Simulation summary

The reaction H(surface) + 1/2 Br2(g) → Br(surface) + 1/2 H2(g) on Ge(111) with one H on every top Ge atom after H→Br exchange of 2.4 per nm² (1.25 nm² slab cell) was studied in RPBE//r2SCAN+rVV10 (remark: r2SCAN+rVV10 missed its lab check on metals), where its average reaction energy from zero to this coverage equals -1.18 eV. Within RPBE//r2SCAN+rVV10, the reaction OH(surface) + 1/2 F2(g) → F(surface) + 1/2 O2(g) + 1/2 H2(g) on OH-terminated Si(111) (one OH per top Si) with 7.8 OH per nm² replaced by F (1.15 nm² slab cell) (remark: r2SCAN+rVV10 missed its lab check on metals) is found to have an average reaction energy from zero to this coverage of -0.69 eV.